Computed values

compound	space group	functional	result
AlB2P3O12	C2	HSE06 hybrid DFT	calculated electronic band gap 8.6 eV
La2Ti2O7	P21	at 0 K, r²SCAN	largest component of the clamped Pockels tensor 21.23 pm/V; n³r^S in the optimum orientation 258.4 pm/V; maximum clamped n³r/ε (ε along the applied field) 4.88 pm/V
SrMgZn4P4	P2/m	r2SCAN meta-GGA	volume 19 Å³/atom
triclinic yttrium amide	P-1	r²SCAN+D3	mass density 2.07 g/cm^3